Calculated properties

Q: What does PET-OMat-S (machine-learned potential) give for YScAu₂Ge₂ (P3m1, #156) (under biaxial strain of +1.6% in the (0001) plane, other dimensions fixed) (remark: without LO-TO splitting)?
A: The highest zone-center phonon frequency is 212 cm-1.